## monoclinic ZrO2 in P21/c, F on O's site next to Mg on Zr's site, charge 0, spin 1/2, on the O site with 3 Zr at a mean 2.09 Å, about C1 symmetry, nucleus: Zr with 7 O at 2.05 to 2.25 Å, 2.25 Å from the atom with the most spin
PBEsol on HSE06 geometries results
remark: this charge is never the stable one
quadrupole coupling eQVzz/h of ⁹¹Zr: -26.5 MHz
net spin on the atom (in its Voronoi cell): -0.011 electrons

## monoclinic HfO₂, silicon-zirconium pair (Si_Hf–Zr_Hf), charge -1, spin 1/2, about C1 symmetry, nucleus: Zr with 7 O at 2.09 to 2.22 Å, part of the defect, 3.33 Å from the atom with the most spin
PBEsol on HSE06 geometries results
quadrupole coupling eQVzz/h of ⁹¹Zr: 33.3 MHz
net spin on the atom (in its Voronoi cell): 0.014 electrons

## HfZrO4 in Pc, Co on Hf's site, polar orthorhombic phase, Hf and Zr in alternate (001) planes, charge 0, spin 5/2, about C1 symmetry, nucleus: Zr with 7 O at 2.05 to 2.29 Å, 3.65 Å from the atom with the most spin
PBEsol on HSE06 geometries results
remark: not checked against measurements; a lower, rearranged state exists
quadrupole coupling eQVzz/h of ⁹¹Zr: 20.5 MHz

## α-quartz SiO₂, zirconium-potassium pair (Zr_Si–Kᵢ), charge 0, spin 1/2, about C1 symmetry, nucleus: Zr with 4 O at 1.98 to 2.03 Å, part of the defect and with the most spin
DD-PBE0 on HSE06 geometries results
remark: not checked against measurements; this charge is never the stable one
quadrupole coupling eQVzz/h of ⁹¹Zr: -68.4 MHz

## 2H-AlN, zirconium-hydrogen pair (Zr_Al–Hᵢ), charge +1, spin 1/2, about Cs symmetry, nucleus: Zr with 5 N at 2.04 to 2.90 Å and 1 H at 2.09 Å, part of the defect, 2.09 Å from the atom with the most spin
HSE06 results
remark: this charge is never the stable one; the sign means little, as η is near 1
quadrupole coupling eQVzz/h of ⁹¹Zr: -24.9 MHz
field-gradient asymmetry η: 0.93